{"formula": "Hf3Ge3N8", "sg": "R-3m", "xc": "r2SCAN+D3(BJ)", "electron effective mass [electron masses]": 0.51}
{"formula": "Na2Ag2ThS4", "sg": "C2/m", "xc": "DFT (PBEsol)", "electron effective mass [electron masses]": 0.31}
{"formula": "CuMgZnAlTe4", "sg": "I-4", "xc": "r2SCAN+D4", "electron effective mass [electron masses]": 0.16}
{"formula": "BaSr2MgTe4", "sg": "P2/m", "xc": "r2SCAN meta-GGA", "remark": "doubtful", "electron effective mass [electron masses]": 0.21}
{"formula": "BaSr2Cd2O5", "sg": "C2/m", "xc": "r2SCAN meta-GGA", "electron effective mass [electron masses]": 0.32}
{"formula": "Si2Se3S", "sg": "C2", "xc": "DFT (PBEsol)", "electron effective mass [electron masses]": 0.48}
{"formula": "HgZnS2", "sg": "P3m1", "xc": "DFT (PBEsol)", "electron effective mass [electron masses]": 0.06}
{"formula": "CuAlI4", "sg": "I-4", "xc": "HSE06 hybrid DFT", "electron effective mass [electron masses]": 0.41}
{"formula": "Al4N3P", "sg": "Pm", "xc": "vdW-DF-cx", "electron effective mass [electron masses]": 0.25}
{"formula": "Rb2TlPO4", "sg": "Imm2", "xc": "r2SCAN meta-GGA", "electron effective mass [electron masses]": 1.13}
{"formula": "SrBe2P2", "sg": "I4/mmm", "xc": "WC", "electron effective mass [electron masses]": 0.28}
{"formula": "CsBaF3", "sg": "R3c", "xc": "TASK", "electron effective mass [electron masses]": 0.52}
{"formula": "InSbS4", "sg": "P2/m", "xc": "optPBE-vdW", "remark": "doubtful: the gap is so narrow that the bands may be inverted", "electron effective mass [electron masses]": 0.53}
{"formula": "Sc2BaSnO6", "sg": "R3", "xc": "DFT (PBEsol)", "electron effective mass [electron masses]": 0.52}
{"formula": "YInSbAsO8", "sg": "I-4m2", "xc": "r2SCAN+D3(BJ)-ATM+SOC", "electron effective mass [electron masses]": 0.35}
{"formula": "Mg2Cd2S3Se", "sg": "Cm", "xc": "r2SCAN+D3(BJ)", "electron effective mass [electron masses]": 0.22}
{"formula": "Li4Ag3AuS4", "sg": "C2/m", "xc": "DFT (PBEsol)", "remark": "doubtful", "electron effective mass [electron masses]": 0.42}
{"formula": "Al2SnTe", "sg": "I-42d", "xc": "r2SCAN meta-GGA", "remark": "doubtful", "electron effective mass [electron masses]": 0.33}
{"formula": "Hg3Te2I2", "sg": "I213", "xc": "DFT (PBEsol)", "electron effective mass [electron masses]": 0.27}
{"formula": "Be3CdZn2Te6", "sg": "P3m1", "xc": "r2SCAN meta-GGA", "electron effective mass [electron masses]": 0.34}
{"formula": "Ba2HfS2Se2", "sg": "I4/mmm", "xc": "r2SCAN meta-GGA", "remark": "doubtful", "electron effective mass [electron masses]": 0.28}
{"formula": "Sc2HfZrN2O4", "sg": "C2", "xc": "MS1", "electron effective mass [electron masses]": 0.61}
{"formula": "CsAcSeS", "sg": "P2/m", "xc": "r2SCAN meta-GGA", "remark": "doubtful", "electron effective mass [electron masses]": 0.53}
{"formula": "KBiSTe", "sg": "R3m", "xc": "r2SCAN meta-GGA", "electron effective mass [electron masses]": 0.20}